Calculated properties

Ta$_2$Au$_3$ (P4/nmm) / BEEF-vdW / energy of formation 0.06 eV per atom
Ti$_2$GeN (R$\bar{3}$m) / vdW-DF3-opt1 / volume 12.8 Å³ per atom
TaCuGaAl (Pmmm) / r2SCAN / lowest optical phonon at the zone centre (negative if imaginary) 120.4 cm⁻¹ / electron-phonon coupling constant λ 0.164 / electrons' mean free path at 300 K 22.35 nm
AuSn$_2$ (Pnnm) / TPSS / theoretical band gap 0.00 eV [experiment: AuSn2 (Pbca): band gap 0 eV (a metal, no gap)]